Simulation summary

PBE run on GeSi2N4 [Imma], Va_Si⁰ center (4-fold site), 56-atom cell, μ_i = μ_i(pure element) finished: formation energy = 9.99 eV
PET-MAD-S 1.6 (machine-learned potential) run on MgHgSeTe [R3m], neutral Se vacancy, 28-atom cell, from the pure elements finished: formation energy = 2.62 eV
PET-OMAD-S (machine-learned potential) run on Ta2NbC3 [P-3m1], Nb_Ta⁰ center, 24-atom cell, μ_i = μ_i(pure element) finished: formation energy = 0.11 eV
PBEsol run on Mg2SnSiN4 [I-4], Si_Sn⁰ center, 32-atom cell, μ_i = μ_i(pure element) finished: formation energy = -2.90 eV
PET-OMat-S+D3(BJ) (machine-learned potential) run on Pb2SnI6 [P-3m1], neutral Sn vacancy, 36-atom cell, from the pure elements finished: formation energy = 2.25 eV
PBEsol run on GaVC2 [Cm], Va_C⁰ center (site 5 of 10), 40-atom cell, μ_i = μ_i(pure element) (remark: doubtful) finished: formation energy = 1.27 eV
TPSS run on RuRh [R-3m], O_i⁰ center, in the ruthenium-rich limit, using a cell of 32 atoms (remark: doubtful: it includes the strain energy of another functional's geometry) finished: formation energy = 1.26 eV
PBE run on Pb2STe [R-3m], Va_Te⁰ center, 28-atom cell, μ_i = μ_i(pure element) finished: formation energy = 2.03 eV
MACE-MPA-0 (machine-learned potential) run on Mg2GaVP4 [I-4], neutral vanadium antisite on the magnesium site (site 1 of 2), 32-atom cell, μ_i = μ_i(pure element) finished: formation energy = 0.85 eV
r2SCAN run on vanadium aluminum carbide MAX phase, Va_Al⁰ center, 32-atom cell, μ_i = μ_i(pure element) finished: formation energy = 3.16 eV
LDA run on Ge7Si3 [Cm], neutral Ge vacancy (site 3 of 4), 30-atom cell, Ge-rich (remark: doubtful: it includes the strain energy of another functional's geometry) finished: formation energy = 2.87 eV
PBEsol+D3 run on Ge3Si3N8 [P-6], neutral Si-on-Ge antisite, 28-atom cell, from the pure elements (remark: doubtful: it includes the strain energy of another functional's geometry) finished: formation energy = -2.73 eV
Tersoff (force field) run on R8 germanium, Va_Ge⁰ center (site 1 of 2), 32-atom supercell at +1% equibiaxial strain parallel to (0001), pure elements as reservoirs finished: formation energy = 2.24 eV
PBEsol run on Sn2Si3Ge5 [I-4m2], neutral Ge vacancy (site 1 of 3), 30-atom cell, from the pure elements finished: formation energy = 3.13 eV
WC run on C15b Laves phase MgCu4Sn, Va_Mg⁰ center, 24-atom cell, μ_i = μ_i(pure element) (remark: doubtful: it includes the strain energy of another functional's geometry) finished: formation energy = 2.24 eV
PBEsol run on Ge2SiN4 [Cc], Va_N⁰ center (site 2 of 4), 28-atom cell, μ_i = μ_i(pure element) finished: formation energy = 3.26 eV